{"formula": "SrMgPdSi2", "sg": "I-4m2", "case": "neutral Pd_Si defect, 25-atom supercell, referenced to the pure elements", "xc": "PBEsol", "energy of formation [eV]": 0.27}